r2SCAN+rVV10 run on monoclinic C4H6N10 in No. 14 finished: DOS effective mass md* of the conduction band = 7.1 m_e, CB effective density of states at 300 K = 4.7e+20 per cm³, splitting between the lowest and second-lowest conduction bands = 0.00 eV, hole eff. mass = 4.0 m_e, hole DOS mass mdh = 5.7 m_e, effective valence band density of states (300 K) = 3.4e+20 per cm³
r2SCAN+U run on trigonal CsLiUCl6 in No. 149 finished: DOS effective mass md* of the conduction band = 15 m_e, CB effective density of states at 300 K = 1.4e+21 per cm³, spacing of the two lowest conduction bands in the spin channel of the CBM = 0.00 eV, E_CBM(opposite spin) − E_CBM = 0.93 eV, hole DOS mass mdh = 14 m_e, effective valence band density of states (300 K) = 1.3e+21 per cm³
r2SCAN+rVV10 run on K2PbNpS4 in P2/m finished: DOS effective mass md* of the conduction band = 14 m_e, CB effective density of states at 300 K = 1.3e+21 per cm³, spacing of the two lowest conduction bands in the spin channel of the CBM = 0.04 eV, hole eff. mass = 0.93 m_e, hole DOS mass mdh = 1.1 m_e, effective valence band density of states (300 K) = 3e+19 per cm³
DFT (r2SCAN) run on orthorhombic CaH2 finished: DOS effective mass md* of the conduction band = 2.0 m_e, CB effective density of states at 300 K = 7e+19 per cm³, splitting between the lowest and second-lowest conduction bands = 0.00 eV, hole eff. mass = 1.8 m_e, hole DOS mass mdh = 3.3 m_e, effective valence band density of states (300 K) = 1.5e+20 per cm³